First-principles data

formula  space group  method  result
ordered La₂Hf₀.₅Zr₀.₅O₅  No. 38  rSCAN  effective mass of electrons 0.59 m0
VAgZn6  P4/mmm  PBEsol  DOS within ~0.2 eV of EF 0.453 states/eV per atom